Simulation summary

hydroxylated anatase TiO<sub>2</sub>(001) surface (4.7 terminal OH/nm²), surface Ti atom (bonded to 6 O; 1.5 Å below the adsorbate-free surface's top heavy atom; one of 2 alike) beside intact adsorbed HfBr4, coverage 0.78 per nm²; r2SCAN ΔSCF on r2SCAN+rVV10 geometries (remark: its lab check passed, but had no case like this; the real surface's full reconstruction is left out; less sure for a transition metal in a compound); initial-state Ti 2p3/2 chemical shift referenced to the substrate signal -0.57 eV
bare monoclinic ZrO2(-111), Ti atom (in Cl3Ti; bonded to 3 Cl, and to 2 O of the surface) of the adsorbed product of the step TiCl3* → TiCl2* + Cl* (earlier: TiCl4 dissociates at its bond to Cl), coverage 0.75 per nm²; r2SCAN ΔSCF on r2SCAN+rVV10 geometries (remark: not checked against measurements; the product may have lower forms; less sure for a transition metal in a compound); initial-state contribution to the Ti 2p3/2 core-level shift relative to Ti bonded to 4 Cl in gas-phase TiCl<sub>4</sub> -0.81 eV